We ran r²SCAN on Mo2CuCo5 [Amm2, #38] (remark: doubtful: a missing or small moment may come from starting with too little spin, or none) and found that its E_form is 0.20 eV per atom.

We ran GGA-PBEsol on RbCrSe2 [R-3m, #166] and found that its elastic constant C33 is 85.49 GPa, its elastic constant C44 is 29.94 GPa, its maximum local spin moment is 2.998 Bohr magnetons, its magnetocrystalline anisotropy energy (MAE, easy axis positive) is 0.012 meV atom⁻¹, its E_MCA/V (easy axis positive) is 0.080 MJ/m³ and its orbital magnetic moment of the most magnetic element is 0.002 Bohr magnetons.